Computed values

* amorphous Al<sub>2</sub>O<sub>3</sub> with 7.2 F/nm², ligand transfer F* + SiBr4 → Br* + SiFBr3, which hands Br to a top Al atom (originally bonded to 2 O and 2 F), surface unit cell of 1.11 nm²: r²SCAN+rVV10 (remark: one patch of a glass that a learned potential made; the surface is metastable, as it has a lower form) transition-state Bader charge of the reacting Al atom 2.59 e, transition-state Bader charge of the reacting F atom -0.89 e, transition-state Bader charge of the reacting Si atom 2.70 e, transition-state Bader charge of the reacting Br atom -0.67 e